## Si-I, vanadium interstitial defect, charge 0, spin 5/2, about Td symmetry, nucleus: V with 10 Si at 2.49 to 2.73 Å, part of the defect and with the most spin
r2SCAN on HSE06 geometries results
remark: the ground state is unsure
net spin within the atom's Voronoi cell: 2.714 electrons

## beta-Si3N4 (P6_3/m), boron–vacancy complex (B(Si)–V(N)), charge +1, spin 1/2, on the N site with 3 Si at a mean 1.73 Å, about Cs symmetry, nucleus: Si with 3 N at 1.69 to 1.70 Å, with the most spin, mean of 2 alike
PBEsol on HSE06 geometries results
remark: this charge is never the stable one
net spin within the atom's Voronoi cell: 0.286 electrons

## monoclinic HfO2 (P2_1/c), nitrogen interstitial defect, charge +2, spin 1/2, about C1 symmetry, nucleus: Hf with 7 O at 2.03 to 2.43 Å, 3.28 Å from the atom with the most spin
DD-PBE0 on HSE06 geometries results
net spin within the atom's Voronoi cell: 0.007 electrons

## 4H-SiC (P63mc), Cr on Si's site, 4H polytype, charge +1, spin 1/2, on the hexagonal site of Si, about C1 symmetry, nucleus: Cr with 4 C at 1.89 to 1.90 Å, part of the defect and with the most spin
HSE results
net spin within the atom's Voronoi cell: 1.247 electrons
atomic s spin population ρ_s (PAW sphere): 0.015 electrons
N_p↑ − N_p↓ in the atom's PAW sphere: -0.010 electrons
d contribution to the site's PAW-sphere spin magnetisation: 1.229 electrons

## zircon-type HfSiO4, oxygen monovacancy, charge -1, spin 1/2, about Cs symmetry, nucleus: O with 1 Si at 1.69 Å and 2 Hf at 2.09 to 2.23 Å, 3.94 Å from the atom with the most spin, mean of 2 alike
r2SCAN on HSE06 geometries results
remark: this charge is never the stable one
net spin within the atom's Voronoi cell: 0.011 electrons

## cassiterite (SnO2), nitrogen on the oxygen site, charge +1, spin 1, about Cs symmetry, nucleus: Sn with 6 O at 2.06 to 2.08 Å, 3.6 Å from the atom with the most spin
HSE results
remark: this charge is never the stable one
net spin within the atom's Voronoi cell: -0.002 electrons
atomic s spin population ρ_s (PAW sphere): -0.001 electrons
N_p↑ − N_p↓ in the atom's PAW sphere: -0.001 electrons

## zincblende SiGe (F-43m), germanium monovacancy, an ordered alloy, charge -2, spin 1, about D2d symmetry, nucleus: Ge with 4 Si at 2.40 to 2.43 Å, 2.43 Å from the atom with the most spin, mean of 8 alike
DD-PBE0 on HSE06 geometries results
remark: a lower, rearranged state exists; the state is in doubt
net spin within the atom's Voronoi cell: 0.023 electrons

## low quartz (SiO2), platinum on the silicon site, charge +1, spin 1/2, about C2 symmetry, nucleus: Si with 4 O at 1.60 to 1.62 Å, 5.63 Å from the atom with the most spin, mean of 2 alike
r2SCAN on HSE06 geometries results
remark: the ground state is unsure
net spin within the atom's Voronoi cell: 0.000 electrons